Relaxed structures from a DFT study of the aqueous cleavage of the Mo-O bond of MoO2(OH)-OMoO2OH (a cluster model of MoO3) by H2SO4; 3 further explicit waters, its parts already together

They can include metastable forms and fragments. Learned potentials proposed many of the starting structures.

An intermediate (10 H, 2 Mo, 14 O and 1 S atoms, singlet), relaxed in B3LYP-D4 in a continuum of water:
27
pbc="F F F"
O 1.012 0.607 3.355
Mo 0.046 1.219 2.101
O -1.191 2.058 2.902
O -0.538 2.139 0.124
O -0.812 -0.293 1.434
Mo -1.684 -1.35 0.125
O -2.065 -2.765 0.985
O -3.172 -0.557 -0.039
O -1.877 -2.499 -1.695
O 0.348 0.983 -3.233
S 0.323 -0.233 -2.442
O -0.019 -1.438 -3.22
O -0.792 -0.079 -1.38
O 1.579 -0.434 -1.676
O 1.837 0.814 0.742
O 0.46 -2.286 -0.003
O 1.156 3.108 2.008
H 0.036 2.829 -0.246
H -1.219 -2.238 -2.407
H 1.104 3.664 2.806
H -1.816 -3.464 -1.583
H -0.671 1.456 -0.579
H 2.529 0.285 1.171
H 1.112 -1.776 -0.536
H 0.495 -3.199 -0.329
H 1.719 0.43 -0.165
H 2.099 3.02 1.781

An intermediate (10 H, 2 Mo, 14 O and 1 S atoms, singlet), relaxed in B3LYP-D4 in a continuum of water:
27
pbc="F F F"
O 0.656 -3.02 -2.273
Mo 1.048 -1.462 -1.728
O 0.661 -0.315 -2.939
O 2.856 -1.405 -1.334
O 0.037 -0.989 -0.221
Mo -0.062 1.066 0.893
O -0.163 2.671 1.405
O -0.329 0.153 2.291
O -0.05 1.832 -1.24
O 3.652 2.464 1.287
S 3.037 1.88 0.114
O 3.905 0.941 -0.602
O 1.855 0.949 0.649
O 2.406 2.856 -0.775
O -3.482 -1.027 1.324
O -2.06 0.878 0.309
O -1.36 -2.715 0.911
H 3.288 -0.523 -1.126
H 0.021 1.174 -1.965
H -0.538 -1.734 0.274
H 0.766 2.384 -1.316
H -3.75 -0.818 2.235
H -4.305 -1.231 0.85
H -2.315 1.084 -0.607
H -2.643 0.128 0.673
H -0.956 -2.999 1.746
H -2.177 -2.221 1.162

An intermediate (10 H, 2 Mo, 14 O and 1 S atoms, singlet), relaxed in B3LYP-D4 in a continuum of water:
27
pbc="F F F"
O 1.429 -2.388 -2.305
Mo 0.238 -2.085 -1.139
O 0.417 -3.238 0.096
O -1.396 -2.275 -1.996
O 0.599 -0.326 -0.46
Mo -0.493 0.447 1.396
O 0.638 -0.324 2.388
O -1.647 1.086 2.448
O 0.685 2.088 1.128
O -3.611 -1.506 2.042
S -3.164 -1.291 0.683
O -3.697 -0.076 0.063
O -1.576 -1.076 0.744
O -3.304 -2.471 -0.176
O 3.141 1.927 1.013
O -1.561 1.521 -0.32
O 2.796 0.742 -1.404
H -2.195 -2.452 -1.417
H 0.375 2.813 0.557
H 2.665 1.391 -2.116
H 3.24 1.456 0.149
H 1.759 2.025 1.11
H 1.424 0.137 -0.821
H -1.146 1.383 -1.188
H -2.464 1.12 -0.38
H 3.487 1.322 1.691
H 3.361 0.05 -1.785

The products' complex (10 H, 2 Mo, 14 O and 1 S atoms, singlet), relaxed in B3LYP-D4 in a continuum of water:
27
pbc="F F F"
O 0.761 2.927 0.784
Mo -0.205 2.794 -0.627
O -0.238 4.301 -1.422
O -1.953 2.347 -0.221
O 0.54 1.512 -1.746
Mo 0.638 -0.648 2.401
O -0.073 -0.011 3.797
O 1.557 -2.001 2.842
O 1.793 0.6 1.648
O -2.553 0.451 1.52
S -2.346 -0.931 1.089
O -2.977 -1.912 1.938
O -0.762 -1.18 1.214
O -2.598 -1.123 -0.339
O 2.505 0.118 -1.021
O 1.101 -2.288 -1.308
O -0.778 -0.751 -2.153
H -2.172 1.656 0.473
H 1.442 1.518 1.47
H -0.044 -1.408 -1.869
H 2.468 0.23 -0.048
H 1.393 0.964 -1.453
H 2.168 -0.794 -1.167
H 1.363 -3.053 -1.846
H 0.866 -2.642 -0.434
H -1.516 -0.843 -1.467
H -0.381 0.169 -2.055

The products' complex (10 H, 2 Mo, 14 O and 1 S atoms, singlet), relaxed in B3LYP-D4 in a continuum of water:
27
pbc="F F F"
O -4.332 -0.696 -1.298
Mo -2.688 -0.366 -1.011
O -2.263 1.15 -1.991
O -2.425 -0.048 0.808
O -1.749 -1.713 -1.494
Mo 1.412 -1.177 1.21
O 2.185 -2.527 1.872
O 1.897 0.135 2.163
O -0.398 -1.41 1.773
O 0.594 0.29 -0.291
S 1.094 1.58 -0.847
O 2.527 1.539 -1.085
O 0.301 1.944 -2.014
O 0.876 2.65 0.257
O -1.466 2.599 1.196
O 0.717 -2.443 -0.54
O 3.127 -0.873 -0.084
H -1.865 1.704 1.112
H -0.734 -2.323 1.822
H -1.64 -0.518 1.232
H -1.311 1.441 -2.078
H -1.454 2.791 2.147
H -0.099 2.631 0.65
H -0.134 -2.155 -0.953
H 1.334 -2.613 -1.269
H 3.372 -1.579 -0.707
H 3.121 -0.013 -0.579

The reactants' complex (10 H, 2 Mo, 14 O and 1 S atoms, singlet), relaxed in B3LYP-D4 in a continuum of water:
27
pbc="F F F"
O 0.201 3.536 -2.29
Mo -0.129 2.374 -1.097
O 1.18 2.341 0.018
O -1.672 2.827 -0.256
O -0.307 0.657 -1.87
Mo -1.481 -0.814 -1.815
O -3.085 -0.337 -1.542
O -1.403 -1.633 -3.301
O -0.954 -1.923 -0.41
O 1.516 -2.832 -0.706
S 2.699 -1.968 -0.728
O 2.381 -0.785 -1.769
O 2.935 -1.322 0.57
O 3.875 -2.588 -1.286
O -0.926 -0.563 1.98
O -2.338 1.787 1.916
O 1.425 0.391 1.785
H -1.953 2.402 0.675
H -0.049 -2.354 -0.502
H 1.341 1.17 1.159
H 1.558 -0.298 -1.55
H -1.072 -1.136 2.75
H -1.028 -1.134 1.181
H -1.901 0.9 1.958
H -3.292 1.611 1.914
H 0.479 -0.011 1.901
H 1.999 -0.3 1.314

The reactants' complex (10 H, 2 Mo, 14 O and 1 S atoms, singlet), relaxed in B3LYP-D4 in a continuum of water:
27
pbc="F F F"
O 2.526 0.196 -1.517
Mo 2.934 0.686 0.078
O 4.621 0.668 0.266
O 2.307 2.415 0.336
O 2.144 -0.485 1.276
Mo 0.603 -1.556 1.652
O 0.458 -1.429 3.334
O -0.411 0.49 1.502
O 1.238 -3.106 1.414
O -1.577 2.701 -2.631
S -0.756 1.756 -1.919
O 0.534 1.591 -2.837
O -0.271 2.228 -0.61
O -1.346 0.415 -1.792
O -1.424 -2.152 1.454
O -3.041 -0.647 0.168
O 0.182 -1.495 -0.576
H 1.392 2.564 -0.019
H -1.861 -2.353 2.299
H -3.77 -1.125 -0.258
H 1.231 1.035 -2.396
H -2.077 -1.566 0.91
H -1.34 0.54 1.778
H -2.561 -0.194 -0.558
H -0.328 1.076 0.711
H 1.002 -1.449 -1.099
H -0.409 -0.804 -0.963

The reactants' complex (10 H, 2 Mo, 14 O and 1 S atoms, singlet), relaxed in B3LYP-D4 in a continuum of water:
27
pbc="F F F"
O -0.784 -0.109 -3.223
Mo -1.635 -0.506 -1.808
O -3.249 -0.658 -2.309
O -2.437 -1.112 0.301
O -1.354 1.074 -0.794
Mo 0.005 2.314 -0.444
O -0.823 3.674 0.142
O 0.504 2.765 -2
O 0.013 1.409 1.611
O 0.122 -3.255 0.726
S 0.773 -2.166 1.67
O -0.312 -1.211 1.993
O 1.24 -2.915 2.813
O 1.833 -1.502 0.908
O 1.528 0.662 -0.62
O -0.772 -2.212 -1.49
O 1.83 3.11 0.494
H -2.882 -1.974 0.322
H 0.71 1.707 2.218
H 2.653 2.681 0.201
H -0.08 0.427 1.736
H -1.729 -1.158 0.988
H 1.585 -0.129 -0.02
H -0.147 -2.491 -2.182
H -0.247 -2.844 -0.124
H 1.69 0.348 -1.523
H 1.965 4.071 0.415
